Computed values

Q: What does phonons at Γ and the response to a field (r2SCAN) give for HgZn2S3 (Fdd2)?
A: The low-frequency dielectric constant used as input to AMSET is 11.7 and the effective energy of the polar optical phonons is 28 meV.

Task: estimate the phonons at Γ and the response to a field (r2SCAN) result for BiSb3Zn2 (P2_1/c).
Answer: low-frequency dielectric constant used as input to AMSET 17.4 and effective energy of the polar optical phonons 14 meV

Task: estimate the phonons at Γ and the response to a field (r2SCAN+rVV10) result for MgHg3S4 (I-42m) (temperature: 900, bands: hse06, carriers: electrons, doping: 19).
Answer: low-frequency dielectric constant used as input to AMSET 16.3 and effective energy of the polar optical phonons 21 meV

Q: What does phonons at Γ and the response to a field (r2SCAN+rVV10) give for AsCdSb (I2_12_12_1) (temperature: 600, bands: hse06, carriers: holes, doping: 19)?
A: The low-frequency dielectric constant used as input to AMSET is 22.6 and the effective energy of the polar optical phonons is 11 meV.